DFT results

amorphous MgSiO3, reaction Si-O + HCl → Si-Cl + H-O of one molecule with one Si-O bond, at one 1.62 Å bond picked for a low product, with the attacked Si bonded to 4 O, and the leaving O to 1 Si and 2 Mg at angles of 93° and 145° to the bond, in the product
functional: r2SCAN+rVV10
remark: a learned potential made the glass; other bonds change too; the molecule splits at another bond first
distance from the attacked Si to the leaving O: 3.12 Å
distance from the attacked Si to the molecule's Cl: 2.07 Å
distance from the molecule's Cl to the transferred H: 3.19 Å
distance from the leaving O to the transferred H: 0.97 Å

decomposition of chemisorbed or physisorbed SiHI to surface-bound SiI and H on Co/Si-terminated CoSi2(110)
functional: rev-vdW-DF2
remark: this method missed its lab check
activation barrier from the adsorbed reactant: 0.29 eV

hexagonal La2O3 in P-3m1, Si on La's site next to interstitial O, charge -1, at a 4-fold site of O, C1 but nearly Cs symmetry, atom: the defect's O, with 1 Si, 3 La and 7 O as neighbours
functional: DFT-r2SCAN
remark: the structure may be metastable in r2SCAN
single-atom (Einstein) wavenumber (stiffest axis, with all other atoms held): 765 cm-1
single-atom (Einstein) wavenumber (middle axis, with all other atoms held): 391 cm-1
single-atom (Einstein) wavenumber (softest axis, with all other atoms held): 354 cm-1

the reaction CH3* → CH2* + H* on Si-terminated TaSi2(10-12) precovered with 7.9 CH3 per nm², 1.53 nm² cell
functional: rev-vdW-DF2
remark: the layer has a lower arrangement that the search missed; the surface itself rearranges; the layer rearranges into a higher form than its reference, and a lower one may exist
C-H distance in the transition state (breaking bond): 1.64 Å
magnitude of the transition state's imaginary frequency (rigid slab): 968 cm-1
net Bader charge on the adsorbate in the transition state: -1.11 e
zero-point correction to the forward barrier: -0.13 eV

amorphous Ga-Zn-O with Ga:Zn = 1:2, O atom (bonded to 2 Ga and 2 Zn; 3.10 Å from the defect) at interstitial H (charge -1; as a hydroxyl; nearest metals Zn at 2.5 Å, Zn at 2.6 Å, Ga at 2.7 Å, Zn at 2.7 Å and Ga at 2.7 Å)
functional: DFT-r2SCAN
remark: such values missed their lab check; a learned potential made the glass; metals trap two of the electrons, and in HSE06 such forms are almost never as stable as charge +1; includes a lasting rearrangement of the glass
quadrupole coupling C_Q of ¹⁷O: 4.09 MHz
field-gradient asymmetry η: 0.30

reaction HCOOH* → HCO* + OH* on Ru(0001) precovered with 1.3 dmbd per nm², 1.59 nm² cell, dmbd: 2,3-dimethylbutadiene
functional: RPBE//rev-vdW-DF2
remark: the clean surface's cell may differ in width
energy of the transition state less that on the clean surface, both relative to the gas: 0.05 eV

Pca2_1 ZrO2 (101) slab in vacuum (8 cation layers), polar axis along c, uptake of 1 HCl per face per 37 Å² cell, face polarity as cut
functional: r2SCAN+rVV10
remark: not checked against measurements; the film left that phase as it relaxed, and what it became depends on the search
mean bond length of OH bound to 2 cations (at the polarization's negative face): 2.18 Å
mean Bader charge of OH bound to 2 cations (at the polarization's negative face): -0.70 e

ordered Ga0.25Al0.75P in P-43m, Mo(Ga), ordered alloy
functional: DD-RSH-CAM
highest stable charge: 1 e
lowest stable charge: -1 e

atomic N on the Rh(100) surface, the most weakly bound atom of an adsorbed layer of 5.2 N atoms/nm² (3 per cell), with the others left on the surface, most stable site
functional: rev-vdW-DF2
vibrational frequency of N in the fixed host (lowest of three modes): 362 cm⁻¹
vibrational frequency of N in the fixed host (middle of three modes): 369 cm⁻¹
vibrational frequency of N in the fixed host (highest of three modes): 374 cm⁻¹

tetragonal ZrO2:Sr,Ta (P42/nmc, 3.12% Sr and 6.25% Ta relative to all cations), unstressed, disorder represented by a single Zr29Ta2SrO64 quasirandom cell
functional: DFT (LDA)
remark: the same calculation in r2SCAN+rVV10 missed its lab check
energy relative to the polar Pca21 phase: -0.7 meV per formula unit

amorphous In-Ga-Zn oxide (In:Ga:Zn = 1:2:1), O atom (bonded to 3 Ga; 3.06 Å from the defect) at an O vacancy holding one H (charge -1; as H on metal; the missing O was bonded to 1 In and 2 Ga; nearest metals Ga at 1.7 Å, Ga at 2.1 Å, Ga at 2.5 Å, In at 3.2 Å and In at 3.4 Å)
functional: DFT-r2SCAN
remark: such values missed their lab check; a learned potential made the glass; metals trap two of the electrons, and in HSE06 such forms are almost never as stable as charge +1; includes a lasting rearrangement of the glass
quadrupole coupling C_Q of ¹⁷O: 5.91 MHz
field-gradient asymmetry η: 0.83

regular Si–O bond in the interfacial region of Si4O5N2 on Si(001), 1.4 Å into the amorphous Si4O5N2 from interface 1, total charge 0, reaction: among the atoms of Si-O + H2, a step that breaks H-H and forms Si-H and O-H
functional: r2SCAN + harmonic transition-state theory
remark: one path at one site in one model; a more direct path may be much lower; only H's modes are counted; no tunnelling; not checked against measurements
kinetic isotope effect on the forward rate, hydrogen over deuterium (at 125 °C): 1.3
kinetic isotope effect on the forward rate, hydrogen over deuterium (at 400 °C): 1.6

SH/H-terminated Ge(100)-(2×1) (one of each per dimer, all SH on the same side of the dimer row), band of the torsion of SH bonded to Ge (one mode per cell) at the reacting site before the step S-H* + HfCl4 → S-HfCl3* + HCl, 1.3 nm² supercell
functional: rev-vdW-DF2
remark: not checked against measurements
infrared intensity (per cell, field normal to the surface): 1.0 km/mol

AlN (aluminium nitride), Y(Al)–N(i), charge +3, atom: Y with 6 N at 2.14 to 3.05 Å, part of the defect
functional: HSE06 ΔSCF on r2SCAN geometries
remark: such values missed their lab check, which had only other elements; an unsure alignment
core-level Y 3d binding-energy shift (relative to Y on Al's site at charge 0): 1.98 eV

GaSb (gallium(III) antimonide), H(Sb), neutral charge state, relaxed off-site H, interstitial-vacancy-like configuration
functional: DFT-r2SCAN
remark: rough, as an atom is too loosely held to be harmonic
stretching force constant between H and Ga (the nearest Ga among the neighbors of H and of its starting site): 11.8 eV/Å²
stretching force constant between H and Ga (the 2nd to 3rd nearest Ga among the neighbors of H and of its starting site): -0.1 eV/Å²
stretching force constant between H and Sb (the 2 nearest Sb among the neighbors of H and of its starting site): 0.5 eV/Å²
stretching force constant between H and Ga (the 4th nearest Ga among the neighbors of H and of its starting site): -0.1 eV/Å²

amorphous Ga2O3 (a-Ga2O3), Ga atom (bonded to 5 O at 1.83 to 2.22 Å), pristine, quenched model 8
functional: r2SCAN with semicore states
remark: such values missed their lab check; a learned potential made the glass
quadrupole coupling C_Q of ⁷¹Ga: 23.3 MHz

bare amorphous HfO2, C atom (in C5H7O2; bonded to O and 2 C; one of 2 alike) of reacted acetylacetone (enol) (split into C5H7O2 (on Hf) and H (on O)), coverage 0.84 per nm²
functional: r2SCAN+rVV10
remark: one small patch, and a learned potential made the glass; other products may be lower
bond length C-O: 1.29 Å
shortest bond length C-C: 1.40 Å
longest bond length C-C: 1.50 Å
height above the adsorbate-free surface's top heavy atom: 1.1 Å

reaction Ni(CH2CHCH2)Cp(g) + 1/3 HCHO(g) → Ni(s) + 5/3 CpH(g) + 1/3 H2O(g)
functional: ωB97M(2) with measured sublimation enthalpies
remark: the same calculation in ωB97M-V missed its lab check
reaction enthalpy at 298 K: 0.74 eV

α-quartz SiO2(0001) (9.7 geminal silanols per nm²) with 9.7 OH per nm² replaced by F, one impact of a neutral 50 eV Ar atom, polar angle 0°, aim 0.1 Å from highest Si, trajectory clearing F at 1.3 Å above the top by 0.91 Å and Si at the top by 0.10 Å, T_slab = 0 K
functional: r2SCAN molecular dynamics
remark: one trajectory, not a mean
kinetic energy of the atoms that stay (at the run's end, after 367 fs): 9.78 eV
gain in potential energy (at the run's end, after 367 fs): 18.31 eV
energy carried off by the damping that stands for the surrounding solid (at the run's end, after 367 fs): 21.49 eV

InGaZnO4 in P2/m, N on O's site next to N on O's site, Ga and Zn ordered in rows, charge -1, spin 1/2, on the O site with 2 Ga and 2 Zn at a mean 2.03 Å and the O site with 2 Ga and 2 Zn at a mean 2.03 Å, about C1 symmetry, nucleus: Ga with 2 N at 1.87 to 1.94 Å and 2 O at 1.90 to 1.98 Å, 1.94 Å from the atom with the most spin
functional: DFT-HSE06
remark: the isotropic part lacks core polarization
principal ⁶⁹Ga hyperfine value (smallest in size): -94.6 MHz
principal ⁶⁹Ga hyperfine value (middle in size): -97.7 MHz
principal ⁶⁹Ga hyperfine value (largest in size): -101 MHz

GaF3(01-12) slab at its fivefold-coordinated site, reaction Ga(SCH3)2* + F* → Ga vacancy + GaF(SCH3)2(g) at a top Ga atom (originally bonded to 5 F), surface unit cell of 2.01 nm²
functional: ωB97M-V//r2SCAN+rVV10
remark: not checked against measurements; a state may be metastable
desorption energy of the etch product: 4.45 eV

surface-bound AlF on aluminum-terminated NiAl(100)
functional: rev-vdW-DF2
remark: this method missed its lab check on binding energies
harmonic free energy of adsorption at 10 Pa (200 °C): -1.27 eV
harmonic free energy of adsorption at 10 Pa (300 °C): -1.03 eV
harmonic free energy of adsorption at 10 Pa (400 °C): -0.80 eV

splitting in aqueous solution, by the F⁻ anion with the NH4⁺ cation, of the Si–N bond in the Si(NHSiH3)2(NH2)-NH2 cluster used to model silicon nitride, with 3 extra water molecules treated explicitly, 1 mol L⁻¹ preassembled etchant, via an associative pathway
functional: ωB97M-V/C-PCM//B3LYP-D4
remark: this method missed its lab check; the change with temperature is unreliable; ωB97M-V's Si-N barriers are far below those from measured etch rates
log10 of the Eyring rate per bond in s⁻¹ (80 °C, 1 mol/L of preassociated etchant): 3.4

H2 on Al/Rh-terminated RhAl(110) in the presence of preadsorbed CH3 (8.9 × 10¹⁴ cm⁻²), 1.01 nm² surface supercell
functional: rev-vdW-DF2
H-H bond length within the adsorbate: 0.75 Å